DFT results

compound	space group	theory	result
Rb$_3$Au$_3$Sb$_2$	R$\bar{3}$m, no. 166	r2SCAN+rVV10	electrons per atom (filled shells, Sb 5p) 4.2; band centre from the valence band top (filled shells, Sb 5p) -1.69 eV
Mg$_{14}$TiCu	Amm2, no. 38	r2SCAN meta-GGA	electrons per atom (filled shells, Ti 3d) 3.3; band centre from the Fermi level (filled shells, Ti 3d) -0.86 eV; electrons per atom (filled shells, Cu 3d) 9.8; band centre from the Fermi level (filled shells, Cu 3d) -2.78 eV
LaNiGa6	P4/mmm	r2SCAN meta-GGA	electrons per atom (filled shells, La 5d) 2.2; band centre from the Fermi level (filled shells, La 5d) -2.80 eV; electrons per atom (filled shells, La 4f) 0.2; band centre from the Fermi level (filled shells, La 4f) -1.44 eV; electrons per atom (filled shells, Ni 3d) 8.9; band centre from the Fermi level (filled shells, Ni 3d) -2.16 eV
C$_3$H$_{10}$Cu$_2$N$_{14}$	P$\bar{1}$, no. 2	r2SCAN+rVV10	electrons per atom (filled shells, H 1s) 0.6; band centre from the valence band top (filled shells, H 1s) -5.91 eV
Mo3Cr5	Cmmm	r2SCAN meta-GGA	electrons per atom (filled shells, Mo 4d) 5.2; band centre from the Fermi level (filled shells, Mo 4d) -2.98 eV; electrons per atom (filled shells, Cr 3d) 5.0; band centre from the Fermi level (filled shells, Cr 3d) -2.47 eV
Zn$_{11}$GaSn	C2/m, no. 12	r2SCAN meta-GGA	electrons per atom (filled shells, Zn 3d) 10; band centre from the Fermi level (filled shells, Zn 3d) -7.93 eV; electrons per atom (filled shells, Ga 4s) 1.6; band centre from the Fermi level (filled shells, Ga 4s) -7.06 eV; electrons per atom (filled shells, Ga 4p) 3.4; band centre from the Fermi level (filled shells, Ga 4p) -4.35 eV
Y$_2$Zr$_3$Rh$_4$	P2$_1$/c, no. 14	r2SCAN meta-GGA	electrons per atom (filled shells, Y 4d) 1.9; band centre from the Fermi level (filled shells, Y 4d) -2.33 eV; electrons per atom (filled shells, Zr 4d) 2.9; band centre from the Fermi level (filled shells, Zr 4d) -2.50 eV; electrons per atom (filled shells, Rh 4d) 8.4; band centre from the Fermi level (filled shells, Rh 4d) -2.82 eV
C2H6Br3InSe	Pnma	r2SCAN+rVV10	electrons per atom (filled shells, In 5s) 1.0; band centre from the valence band top (filled shells, In 5s) -5.37 eV; electrons per atom (filled shells, In 5p) 1.5; electrons per atom (filled shells, C 2p) 3.4; electrons per atom (filled shells, H 1s) 0.7; band centre from the valence band top (filled shells, H 1s) -5.18 eV
Ba$_3$Au$_4$Bi$_4$	Immm, no. 71	r2SCAN+rVV10	electrons per atom (filled shells, Ba 5p) 6.0; band centre from the Fermi level (filled shells, Ba 5p) -14.27 eV; electrons per atom (filled shells, Au 5d) 9.8; band centre from the Fermi level (filled shells, Au 5d) -4.79 eV; electrons per atom (filled shells, Bi 6s) 1.8; band centre from the Fermi level (filled shells, Bi 6s) -11.39 eV
GdCuAl$_2$	Cmmm, no. 65	r2SCAN meta-GGA	electrons per atom (filled shells, Gd 5d) 2.3; band centre from the Fermi level (filled shells, Gd 5d) -1.98 eV; electrons per atom (filled shells, Gd 4f) 7.0; band centre from the Fermi level (filled shells, Gd 4f) -5.26 eV; electrons per atom (filled shells, Cu 3d) 9.7; band centre from the Fermi level (filled shells, Cu 3d) -3.71 eV
SrLaAuTe$_3$	P2$_1$/m, no. 11	r2SCAN+rVV10	electrons per atom (filled shells, La 5d) 1.9; electrons per atom (filled shells, La 4f) 0.2; band centre from the valence band top (filled shells, La 4f) -1.53 eV; electrons per atom (filled shells, Au 5d) 9.8; band centre from the valence band top (filled shells, Au 5d) -3.99 eV; electrons per atom (filled shells, Te 5s) 1.8
MnAs$_2$Se$_4$	C2/m, no. 12	r2SCAN+rVV10	electrons per atom (filled shells, Mn 3d) 5.3; band centre from the valence band top (filled shells, Mn 3d) -2.97 eV; electrons per atom (filled shells, As 4s) 1.9; band centre from the valence band top (filled shells, As 4s) -10.68 eV; electrons per atom (filled shells, As 4p) 2.8; electrons per atom (filled shells, Se 4p) 4.5
DyTi2Ga4	I4/mmm	r2SCAN meta-GGA	electrons per atom (filled shells, Ga 4p) 2.3; band centre from the Fermi level (filled shells, Ga 4p) -3.05 eV
PdTeI$_2$	P$\bar{1}$, no. 2	r2SCAN+rVV10	electrons per atom (filled shells, Pd 4d) 9.1; band centre from the valence band top (filled shells, Pd 4d) -3.07 eV; electrons per atom (filled shells, Te 5s) 1.9; band centre from the valence band top (filled shells, Te 5s) -11.67 eV; electrons per atom (filled shells, Te 5p) 3.8; band centre from the valence band top (filled shells, Te 5p) -3.81 eV
LiAg$_2$VS$_4$	I$\bar{4}$2m, no. 121	r2SCAN meta-GGA	electrons per atom (filled shells, Ag 4d) 9.7; band centre from the valence band top (filled shells, Ag 4d) -3.42 eV; electrons per atom (filled shells, V 3d) 3.7; band centre from the valence band top (filled shells, V 3d) -2.81 eV; electrons per atom (filled shells, S 3p) 4.8; band centre from the valence band top (filled shells, S 3p) -2.90 eV
Sc$_3$Ir$_7$B$_2$	Cmmm, no. 65	r2SCAN meta-GGA	electrons per atom (filled shells, Sc 3d) 1.8; band centre from the Fermi level (filled shells, Sc 3d) -2.78 eV; electrons per atom (filled shells, Ir 5d) 8.0; band centre from the Fermi level (filled shells, Ir 5d) -3.26 eV; electrons per atom (filled shells, B 2p) 2.7; band centre from the Fermi level (filled shells, B 2p) -5.68 eV